DFT results

Formula & Space group & System & Theory & Remark & Static k value & experiment \\
\hline
As$_{2}$GeO$_{5}$ & Cmc2$_{1}$ & - & DFT-r2SCAN & - & 8.6 & - \\
AgAuS$_{4}$ & P2/c & - & DFT-PBEsol & doubtful & 17.6 & - \\
KLiPdF6 & P312 & - & DFT-PBEsol & - & 5.0 & - \\
MgLi$_{2}$I$_{4}$ & C2/m & - & DFT-PBEsol & - & 7.1 & - \\
LuSr$_{2}$AsO$_{6}$ & C2/m & - & DFT-r2SCAN & - & 19.5 & - \\
V$_{2}$MgO$_{6}$ & C2/m & uniaxially strained by -3.6% along [100], zero transverse strain & DFT-PBEsol & doubtful: a label or description may not fit the structure that was computed & 12.3 & - \\
Al5As2Sb3 & Imm2 & - & DFT-PBEsol & doubtful & 12.9 & - \\
AlSc$_{2}$Na$_{3}$Sb$_{3}$H$_{3}$ & R3 & - & DFT-PBEsol & doubtful & 30.8 & - \\
AlGaSe5 & I-4 & at 0.5 GPa & DFT-r2SCAN & - & 22.9 & - \\
CuScCl4 & I-4 & on the lattice of CuInCl4 & DFT-PBEsol & - & 5.2 & - \\
Zn$_{3}$MgSe$_{3}$Te & Amm2 & biaxial ε$_{∥}$ = +3%, (001) plane & DFT-r2SCAN & - & 9.5 & - \\
GaSbO$_{3}$ & R3m & at 1.5 GPa & SG4 & - & 17.1 & - \\
Na2CdSnTe4 & I-4 & - & DFT-r2SCAN & - & 8.6 & - \\
NbGaBa$_{2}$O$_{6}$ & Fm$\bar{3}$m & biaxial ε$_{∥}$ = -1.5%, (111) plane & DFT-PBEsol & - & 28.2 & - \\
AlGaBeSe$_{4}$ & I$\bar{4}$ & - & r²SCAN+D3(BJ) & - & 8.8 & - \\
KClF$_{6}$ & R$\bar{3}$ & uniaxially strained by +0.75% along [11$\bar{2}$0] & DFT-r2SCAN & - & 11.3 & - \\
BiSc$_{2}$NaO$_{6}$ & R3 & - & DFT-PBEsol & - & 15.4 & - \\
VNO$_{2}$F$_{6}$ & Cmmm & - & r²SCAN+D3(BJ)-ATM & - & 5.7 & - \\
monoclinic In$_3$GaTeSeS$_2$ & Pm & - & DFT-PBEsol & doubtful: it relaxed to a cell whose proportions differ from the given one's by over 8% & 26.0 & - \\
BiBa$_{2}$K$_{2}$Sb & P$\bar{4}$m2 & -2.25% (100) biaxial strain, out-of-plane dimension fixed & DFT-PBEsol & doubtful & 9.6 & - \\
davemaoite (CaSiO$_{3}$) & Pm$\bar{3}$m & uniaxially strained by -1% along [001] & DFT-r2SCAN & - & 19.7 & unstrained CaSiO3 (wollastonite, P-1): static permittivity 6.17 (293 K) \\
Mg$_{4}$CdS$_{4}$Se & I$\bar{4}$m2 & biaxial ε$_{∥}$ = -4.5%, (110) plane & r²SCAN+D4 & - & 6.7 & - \\
CoLuH$_{6}$ & R$\bar{3}$m & - & DFT-r2SCAN & - & 40.1 & - \\
ZnGaAlS2O2 & C2 & - & DFT-PBEsol & - & 8.5 & - \\
NaCl-type MgSe & - & +4.5% (110) biaxial strain, out-of-plane dimension fixed & DFT-PBEsol & - & 29.5 & - \\
Bi$_{4}$Ir$_{4}$TeSe$_{3}$ & R3 & - & DFT-PBEsol & doubtful & 34.6 & - \\
In2PbCl6 & R3 & - & DFT-PBEsol & - & 14.5 & - \\
BiInK$_{2}$I$_{5}$Br & P1 & - & DFT-PBEsol & doubtful & 16.4 & - \\
GaLiSiSe$_{4}$ & I$\bar{4}$ & - & DFT-r2SCAN & - & 8.0 & - \\
Sr3Be3Sb2AsH3 & R3 & - & DFT-PBEsol & - & 14.1 & - \\
Li$_{2}$ClBr & P$\bar{4}$m2 & at 1 GPa & DFT-PBEsol & - & 4.5 & - \\
RbCsTe$_{2}$ & Pmc2$_{1}$ & - & DFT-r2SCAN & - & 8.4 & - \\